Calculated properties

Crystal; Symmetry; Functional; Result; measured
orthorhombic Al2CuIrW2; F222, No. 22; GGA-PBEsol; bulk modulus B0 225 GPa; -
monoclinic BrCaInO2; C2/m, No. 12; GGA-PBEsol; V/N 18.7 Å³ per atom; -
hexagonal Al3C3Y; P63/mmc, No. 194; GGA-PBEsol; min. optical phonon freq. at Γ (imag. as negative) 47.14 cm^-1; -
Ba2GaBiO6; Fm-3m; GGA-PBEsol; bulk modulus B0 130 GPa; -
trigonal CaO6Rh2; P-31m, No. 162; GGA-PBEsol; bulk modulus B0 101 GPa; -
orthorhombic Co3Fe6Ni; Amm2, No. 38; GGA-PBEsol; bulk modulus B0 211 GPa; -
orthorhombic Al4BaPd2Sr; Amm2, No. 38; GGA-PBEsol; bulk resistivity at room temperature 28.8 micro-ohm cm; -
chalcopyrite copper gallium ditelluride; I-42d, No. 122; HISS+SOC; calculated Eg (direct) 1.551 eV; band gap 1.23 eV (chalcopyrite)